PBEsol ΔSCF on r²SCAN geometries run on 4H-carborundum (No. 186), As_Si-Cl_C complex, 4H polytype, charge 0, on the Si site with 4 C at 1.89 to 1.90 Å and the C site with 4 Si at 1.88 to 1.90 Å, atom: Si with 3 C at 1.85 Å and 3 Si at 2.48 to 2.50 Å, 2.6 Å from the defect (remark: such values missed their lab check; the frozen core may make Si's shifts 10 to 20% too large) finished: Si 2p core-level shift relative to the same site in the perfect crystal = -0.94 eV, Si 2p binding energy minus its site-averaged value in the defect-free lattice = -0.96 eV
PBEsol ΔSCF on HSE06 geometries run on HfO2 on Si(001), Si atom (bonded to 1 O at 1.64 Å and 3 Si at 2.33 to 2.42 Å; bonded to the added O; 0.7 Å into the Si from the interface) at a Si dangling bond (backed by three Si) with added OH (charge 0; 0.5 Å into the amorphous HfO2 from the interface) in a stack (remark: atoms' shifts narrowly missed their lab check; one small model of the interface; the frozen core made Si's shifts 12% too large in test molecules) finished: Si 2p binding energy shift with respect to the same atom without the defect = 0.54 eV, initial-state part of the defect-induced Si 2p BE shift (same atom, with vs. without the defect) = 0.41 eV, Si 2p ΔBE, final-state part (with defect minus without, same atom) = 0.13 eV
HSE06 ΔSCF run on SiO₂ on (001)-oriented Si, Si atom (bonded to 1 F at 1.58 Å and 3 O at 1.60 to 1.63 Å; bonded to the added F; 1.9 Å into the amorphous SiO2 from the interface) at a regular Si-Si bond with added 2 F (charge 0; 1.1 Å into the amorphous SiO2 from the interface) in a stack (remark: atoms' shifts narrowly missed their lab check; one small model of the interface; atoms move off their sites; the frozen core made Si's shifts 12% too large in test molecules) finished: Si 2p binding energy shift with respect to the same atom without the defect = 1.36 eV
HSE06 ΔSCF run on HfSiO₄ on (001)-oriented Si, Si atom (bonded to 1 O at 1.78 Å and 2 Si at 2.36 to 2.37 Å; 0.0 Å from the defect's centre; 0.3 Å into the Si from the interface) at a Si dangling bond (backed by two Si and one O) (charge -1; 0.3 Å into the Si from the interface) in a stack (remark: atoms' shifts narrowly missed their lab check; one small model of the interface; the frozen core made Si's shifts 12% too large in test molecules) finished: Si 2p binding energy shift with respect to the average in the interior of defect-free silicon = -0.50 eV
r²SCAN ΔSCF run on aluminium nitride (AlN), Mg_Al-Si_Al complex, charge 0, atom: Si with 4 N at 1.73 to 1.79 Å, part of the defect (remark: such values missed their lab check; the frozen core may make Si's shifts 10 to 20% too large) finished: Si 2p BE shift referenced to the silicon-on-aluminum defect with charge +1 = -0.64 eV, Si 2p BE shift due to initial-state effects, relative to the Si-on-Al defect at q = +1 = -0.65 eV, core-hole screening contribution to the Si 2p binding-energy shift with respect to substitutional Si_Al with charge +1 = 0.01 eV
r²SCAN ΔSCF on HSE06 geometries run on SiO2 on the polar faces of 4H-SiC, Si atom (bonded to 2 O at 1.59 to 1.67 Å, 1 C at 2.02 Å and 1 Si at 2.63 Å; 1.4 Å from the defect's centre; 1.5 Å into the amorphous SiO2 from the interface at the C face (000-1) of 4H-SiC) at an O vacancy (charge 0; 2.5 Å into the amorphous SiO2 from the interface at the C face (000-1) of 4H-SiC) in a stack (remark: atoms' shifts narrowly missed their lab check; one small model of the interface; the frozen core made Si's shifts 12% too large in test molecules) finished: Si 2p binding energy shift with respect to the same atom without the defect = -0.46 eV
PBEsol ΔSCF on HSE06 geometries run on HfO2/SiO2 on Si0.75Ge0.25(001) strained to Si, Si atom (bonded to 1 H at 1.47 Å, 2 Si at 2.34 to 2.35 Å and 1 Ge at 2.38 Å; bonded to the added H; 4.6 Å into the Si0.75Ge0.25 from the Si0.75Ge0.25/SiO2 interface at the channel's upper face) at a Si vacancy with added 4 H (charge 0; 3.0 Å into the Si0.75Ge0.25 from the Si0.75Ge0.25/SiO2 interface at the channel's upper face) in a stack (remark: atoms' shifts narrowly missed their lab check; one small model of the interface; the alloy is an ordered stand-in; the frozen core made Si's shifts 12% too large in test molecules) finished: Si 2p binding energy shift with respect to the same atom without the defect = -0.17 eV, initial-state part of the defect-induced Si 2p BE shift (same atom, with vs. without the defect) = -0.33 eV, Si 2p ΔBE, final-state part (with defect minus without, same atom) = 0.16 eV
PBEsol ΔSCF on HSE06 geometries run on Si₂N₂O on (001)-oriented Si, Si atom (bonded to 1 F at 1.57 Å, 1 O at 1.66 Å and 2 N at 1.69 to 1.74 Å; bonded to the added F; 3.4 Å into the amorphous Si2N2O from the interface) at a Si dangling bond (backed by two N and one O) with added F (charge 0; 3.2 Å into the amorphous Si2N2O from the interface) in a stack (remark: atoms' shifts narrowly missed their lab check; one small model of the interface; the frozen core made Si's shifts 12% too large in test molecules; includes this model's interface dipole) finished: Si 2p binding energy shift with respect to the average in the interior of defect-free silicon = 3.26 eV, ΔE_init(Si 2p) relative to the mean binding energy inside the defect-free Si = 1.53 eV, final-state shift ΔEFS(Si 2p) from the mean line inside defect-free Si = 1.73 eV
HSE06 ΔSCF run on Si3N4 on Si(001), Si atom (bonded to 1 H at 1.61 Å and 3 Si at 2.32 to 2.34 Å; bonded to the added H; 9.1 Å into the Si from the other interface) at interstitial H (charge +1; 8.3 Å into the Si from the interface) in a stack (remark: atoms' shifts narrowly missed their lab check; one small model of the interface; the frozen core made Si's shifts 12% too large in test molecules) finished: Si 2p binding energy shift with respect to the same atom without the defect = 1.08 eV
r²SCAN ΔSCF on HSE06 geometries run on m-phase HfO₂(001) on an amorphous SiO₂ layer, Si atom (bonded to 4 O at 1.58 to 1.80 Å; 3.1 Å from the defect's centre; 3.8 Å into the amorphous SiO2 from the interface) at an O vacancy (charge +2; 2.0 Å into the amorphous SiO2 from the interface) in a stack (remark: atoms' shifts narrowly missed their lab check; one small model of the interface; atoms move off their sites; the frozen core made Si's shifts 12% too large in test molecules) finished: Si 2p binding energy shift with respect to the same atom without the defect = 1.89 eV
HSE06 ΔSCF run on SiO₂ film on Si₃N₄, Si atom (bonded to 4 N at 1.69 to 1.94 Å; 2.7 Å from the defect's centre; 6.4 Å into the amorphous Si3N4 from the other interface) at an N vacancy (charge +1; 6.2 Å into the amorphous Si3N4 from the interface) in a stack (remark: atoms' shifts narrowly missed their lab check; one small model of the interface; the frozen core made Si's shifts 12% too large in test molecules) finished: Si 2p core-electron binding energy shift (ΔCEBE), zeroed at the interior average of the amorphous Si₃N₄ film without the defect = 1.18 eV
HSE06 ΔSCF run on Si4O5N2 on Si(001), Si atom (bonded to 2 O at 1.58 to 1.64 Å and 2 N at 1.74 to 1.77 Å; bonded to the added O; 2.0 Å into the amorphous Si4O5N2 from the interface) at a Si dangling bond (backed by two N and one O) with added O (charge -1; 2.7 Å into the amorphous Si4O5N2 from the interface) in a stack (remark: atoms' shifts narrowly missed their lab check; one small model of the interface; the frozen core made Si's shifts 12% too large in test molecules) finished: Si 2p binding energy shift with respect to the same atom without the defect = -0.45 eV
r²SCAN ΔSCF run on gallium monophosphide (GaP), Si_Ga-Si_Ga complex, charge 0, atom: Si with 4 P at 2.27 to 2.56 Å and 1 Si at 2.54 Å, part of the defect (remark: such values missed their lab check; one k-point can split like atoms by about 0.3 eV; the frozen core may make Si's shifts 10 to 20% too large) finished: Si 2p BE shift referenced to the silicon-on-gallium defect with charge +1 = -0.77 eV, Si 2p BE shift due to initial-state effects, relative to the Si-on-Ga defect at q = +1 = -0.62 eV, core-hole screening contribution to the Si 2p binding-energy shift with respect to substitutional Si_Ga with charge +1 = -0.15 eV
HSE06 ΔSCF run on pseudomorphic Si0.5Ge0.5 on Si(001), Si atom (bonded to 2 Si at 2.36 to 2.50 Å and 1 Ge at 2.40 Å; 2.0 Å from the defect's centre; 3.5 Å into the Si0.5Ge0.5 from the interface) at a Si vacancy (charge 0; 4.9 Å into the Si0.5Ge0.5 from the interface) in a stack (remark: atoms' shifts narrowly missed their lab check; one small model of the interface; the frozen core made Si's shifts 12% too large in test molecules) finished: Si 2p binding energy shift with respect to the same atom without the defect = 0.20 eV
r²SCAN ΔSCF on HSE06 geometries run on o-Hf₀.₅Zr₀.₅O₂(100) on a-SiO₂, Si atom (bonded to 4 O at 1.60 to 1.65 Å; 3.0 Å from the defect's centre; 1.0 Å into the amorphous SiO2 from the interface) at an O vacancy with 2 La in place of Hf and Zr beside it (charge 0; 0.8 Å into the orthorhombic Hf0.5Zr0.5O2 from the interface) in a stack (remark: atoms' shifts narrowly missed their lab check; one small model of the interface; the alloy is an ordered stand-in; includes a wider rearrangement of the stack; atoms move off their sites; the frozen core made Si's shifts 12% too large in test molecules) finished: Si 2p core-electron binding energy shift (ΔCEBE), zeroed at the interior average of the amorphous SiO₂ film without the defect = 0.43 eV
r²SCAN ΔSCF on HSE06 geometries run on HfO₂/SiO₂ gate stack on Si₀.₅Ge₀.₅(001) biaxially strained to Si, Si atom (bonded to 3 O at 1.61 to 1.66 Å and 1 Si at 2.50 Å; 1.2 Å from the defect's centre; 2.5 Å into the amorphous SiO2 from the Si0.5Ge0.5/SiO2 interface at the channel's upper face) at an O vacancy (charge 0; 2.3 Å into the amorphous SiO2 from the Si0.5Ge0.5/SiO2 interface at the channel's upper face) in a stack (remark: atoms' shifts narrowly missed their lab check; one small model of the interface; the alloy is an ordered stand-in; the frozen core made Si's shifts 12% too large in test molecules) finished: Si 2p binding energy shift with respect to the same atom without the defect = -0.80 eV
PBEsol ΔSCF on HSE06 geometries run on nitrided SiO2 on Si0.75Ge0.25(110) strained to Si, Si atom (bonded to 2 Si at 2.34 to 2.38 Å and 1 Ge at 2.40 Å; 0.0 Å from the defect's centre; 0.3 Å into the Si0.75Ge0.25 from the interface) at a Si dangling bond (backed by two Si and one Ge) (charge -1; 0.3 Å into the Si0.75Ge0.25 from the interface) in a stack (remark: atoms' shifts narrowly missed their lab check; one small model of the interface; the frozen core made Si's shifts 12% too large in test molecules) finished: Si 2p binding energy shift with respect to the same atom without the defect = -1.22 eV, initial-state part of the defect-induced Si 2p BE shift (same atom, with vs. without the defect) = -0.97 eV, Si 2p ΔBE, final-state part (with defect minus without, same atom) = -0.25 eV
PBEsol ΔSCF on HSE06 geometries run on SiO₂-capped Si₀.₅Ge₀.₅(001) pseudomorphically strained to silicon, Si atom (bonded to 3 O at 1.63 to 1.66 Å and 1 Si at 2.56 Å; 1.4 Å from the defect's centre; 3.2 Å into the amorphous SiO2 from the interface) at an O vacancy (charge 0; 2.2 Å into the amorphous SiO2 from the interface) in a stack (remark: atoms' shifts narrowly missed their lab check; one small model of the interface; the alloy is an ordered stand-in; the frozen core made Si's shifts 12% too large in test molecules) finished: Si 2p binding energy shift with respect to the same atom without the defect = -0.80 eV, initial-state part of the defect-induced Si 2p BE shift (same atom, with vs. without the defect) = -0.04 eV, Si 2p ΔBE, final-state part (with defect minus without, same atom) = -0.76 eV
HSE06 ΔSCF run on amorphous InGaZnO₄ with an amorphous SiO₂ overlayer (model #2), Si atom (bonded to 1 H at 1.53 Å and 3 O at 1.58 to 1.60 Å; bonded to the added H; 3.4 Å into the amorphous SiO2 from the interface) at an O vacancy with added 2 H (charge +2; 1.1 Å into the amorphous SiO2 from the interface) in a stack (remark: atoms' shifts narrowly missed their lab check; one small model of the interface; the frozen core made Si's shifts 12% too large in test molecules) finished: Si 2p binding energy shift with respect to the same atom without the defect = 1.72 eV
PBEsol ΔSCF on HSE06 geometries run on Al2O3 on Si(001), Si atom (bonded to 1 O at 1.63 Å and 3 Si at 2.35 to 2.43 Å; 3.5 Å from the defect's centre; 0.7 Å into the Si from the interface) at an O vacancy with added 2 H (charge +2; 1.0 Å into the amorphous Al2O3 from the interface) in a stack (remark: atoms' shifts narrowly missed their lab check; one small model of the interface; includes a wider rearrangement of the stack; the passivant doesn't stay bonded at the defect; the frozen core made Si's shifts 12% too large in test molecules) finished: Si 2p binding energy shift with respect to the average in the interior of defect-free silicon = 0.74 eV, ΔE_init(Si 2p) relative to the mean binding energy inside the defect-free Si = 0.48 eV, final-state shift ΔEFS(Si 2p) from the mean line inside defect-free Si = 0.26 eV